Simulation summary

1. Ga6PAs5 (space group Cm, No. 8), -2.25% biaxial strain in the (001) plane, other dimensions held: DFT (PBE) electron effective mass 0.04 m_e
2. SnGe2STe2 (space group Cm), +1% uniaxial strain along [010]: DFT (PBE) electron effective mass 0.36 m_e
3. AuLi3Se2 (gold lithium selenide) (space group Cmme, No. 67): DFT (PBEsol) electron effective mass 0.41 m_e
4. Zn4S2SeTe (space group P3m1): DFT (PBE) (remark: doubtful: the gap is so narrow that the bands may be inverted) electron effective mass 0.11 m_e
5. SnSi5C6 (space group P3m1), -3.6% biaxial strain in the (10-10) plane: PW91 electron effective mass 0.38 m_e
6. CdZnS2 (space group P3m1): DFT (PBE) electron effective mass 0.14 m_e
7. sinoite (Si2N2O), +2% uniaxial strain along [100]: DFT (PBE) electron effective mass 0.45 m_e
8. Ag2Si2O5 (space group P2): WC electron effective mass 0.58 m_e